DFT results

* Hf1 Nb2 Sb1 [Cmcm], point defect Sn_Sb, 5.56% Sn: DFT-PBEsol electronic DOS in a window of about ±0.4 eV centered on the Fermi energy 0.727 states/eV per atom
* Co1 Fe6 Ge1 [R3̄m], point defect Cr_Fe (next to 3 Co, 10 Fe and 1 Ge), 1 in 24: optB86b-vdW electronic DOS in a window of about ±0.4 eV centered on the Fermi energy 0.861 states/eV per atom, spin polarisation of the electronic states near the Fermi level -21.03 %, total magnetic moment per cell 60.44 Bohr magnetons, max. atomic spin moment ms 2.500 Bohr magnetons
* C4 Mo1 N1 Ti4 [R3̄m], point defect S_N, 1 in 4: hybrid DFT (HSE06) electronic DOS in a window of about ±0.4 eV centered on the Fermi energy 0.285 states/eV per atom
* As4 Y3 Zr1 [Cmmm], point defect Bi_As (next to 4 Y and 2 Zr), 1 in 16: HISS electronic DOS in a window of about ±0.4 eV centered on the Fermi energy 0.204 states/eV per atom